DFT results

formula; case; theory; result
transition state in the aqueous cleavage of the Ge-Si bond of Ge(OH)-Si at a corner of a ten-atom cage cut from silicon and capped with H, as on a (111) face, with Si elsewhere (a cluster model of SiGe) by HF2⁻; "3 further explicit waters, etchant at 1 mol/L, direct path with no adduct; at this point: Ge-F forms, Ge-Si breaks and 2 H transfers"; B3LYP-D4/C-PCM; "distance between the central Ge and the leaving Si 4.085 Å; absolute value of the imaginary frequency 506 cm^-1; Ge···F distance for the bond being formed 1.818 Å; forming bond–leaving group bond angle 142 deg"
second transition state of Ge-Si bond rupture in the wet etching of SiGe by aqueous OH⁻ (cluster model GeH2(SiH3)-SiH3); "2 further explicit waters, etchant at 1 mol/L, direct path with no adduct; at this point: H transfer"; B3LYP-D4/C-PCM; "distance between the central Ge and the leaving Si 4.119 Å; absolute value of the imaginary frequency 1242 cm^-1"
second transition structure along the aqueous reaction pathway for F⁻-mediated Ge–Si scission in SiGe modeled as a GeH2(SiH3)-SiH3 cluster; "1 further explicit water, etchant at 1 mol/L, direct path with no adduct; at this point: H transfer"; B3LYP-D4/C-PCM; "distance between the central Ge and the leaving Si 4.292 Å; absolute value of the imaginary frequency 1148 cm^-1"